Simulation summary

According to harmonic transition-state theory on RPBE//rev-vdW-DF2, the reaction (CH3)2NNH2* → N(CH3)2* + NH2* on Ir(111) precovered with 2.9 PF3 per nm² (1.03 nm² cell) (remark: any barrier to entering the layer is left out; may be too fast, as any rise to the separated fragments isn't counted) has a log10 of the reactive sticking coefficient at 300 °C, neglecting site blocking by the layer of -4.5.
According to harmonic transition-state theory on RPBE//rev-vdW-DF2, the reaction Rh(C2H4)2(acac)* → Rh(C2H4)(acac)* + C2H4* on Rh(111) precovered with 23.5 B per nm² (1.57 nm² cell, acac: acetylacetonate) (remark: the layer has a lower arrangement that the search missed; the surface itself rearranges; the search may have missed a lower arrangement of the layer; may be too fast, as any rise to the separated fragments isn't counted) has a log10 of the reactive uptake coefficient per gas-surface collision at T = 300 °C of -8.7.
At the harmonic transition-state theory on RPBE//rev-vdW-DF2 level, the surface reaction Ru(dmpd)2* -> Ru(CH3C(CH)CHC(CH2)CH3)(dmpd)* + H* over the (0001) facet of Ru precovered with 3.8 NH per nm² (1.59 nm² cell, dmpd: 2,4-dimethylpentadienyl) (remark: any barrier to entering the layer is left out; may be too fast, as any rise to the separated fragments isn't counted) shows a log10 of the reactive sticking coefficient at 300 °C, neglecting site blocking by the layer of -20.7.
At the harmonic transition-state theory on rev-vdW-DF2 level, the dissociation step *Mo(C6H6)2 → *Mo(C6H6) + *C6H6 on O/Mo(110) with 11.4 O atoms per nm² already on the surface (1.75 nm² surface supercell) (remark: this method missed its lab check on clean surfaces' barriers; the layer has a lower arrangement that the search missed; the path may rise further; only an estimate, as no saddle converged) shows a log10 of the reactive sticking coefficient at 300 °C, neglecting site blocking by the layer of 0.0.